Simulation summary

reaction GeH(OH)2-GeH3 + HF2⁻ (Ge-Ge cleavage, aqueous, Ge cluster model), 3 further explicit waters, etchant at 1 mol/L, associative path by ωB97M-V/SMD//B3LYP-D4 (remark: this method missed its lab check; ωB97M-V's barriers for Ge and SiGe are far above those from measured etch rates) → gas-phase electronic part of the Gibbs energy barrier at 25 °C -54.5 kJ/mol, continuum solvation part of the Gibbs energy barrier at 25 °C 112.8 kJ/mol, zero-point part of the Gibbs energy barrier at 25 °C 6.8 kJ/mol, thermal enthalpy part of the Gibbs energy barrier at 25 °C -2.3 kJ/mol, entropic (-TΔS) part of the Gibbs energy barrier at 25 °C 57.8 kJ/mol
low quartz (SiO2), Si-site Sn (Sn(Si)), charge -1, spin 1/2, about C1 symmetry, nucleus: O with 1 Si at 1.59 Å and 1 Sn at 2.07 Å, 2.07 Å from the atom with the most spin by HSE06 hybrid DFT (remark: a lower, rearranged state exists) → isotropic ¹⁷O hyperfine coupling a -117 MHz, axial ¹⁷O hyperfine coupling b (A∥ = a + 2b) -31.4 MHz, quadrupole coupling eQVzz/h of ¹⁷O 3.70 MHz, field-gradient asymmetry η 0.74, net spin on the atom (in its Voronoi cell) 0.189 electrons, net s spin on the atom (in its PAW sphere) 0.014 electrons
gaseous PhOMe, name: anisole by CCSD(T)//ωB97X-D3(BJ) (remark: not checked against measurements; the ion is at best metastable) → adiabatic electron affinity (the anion is in loosely held pieces) -0.35 eV, anion vertical detachment energy (the anion is in loosely held pieces) 2.49 eV
4H-SiC (space group P63mc), B on Si's site next to interstitial F, 4H polytype, charge 0, Cs symmetry, atom: the defect's F, with 1 C and 1 B as neighbours by r2SCAN meta-GGA (remark: the structure may be metastable in r2SCAN) → bond angle C-F-B 147 degrees